{"formula": "AgCd2GaS4", "sg": "Pmn21", "xc": "r2SCAN+SOC", "undoped carriers of each sign (900 K) [per cm³]": 2.7e+15}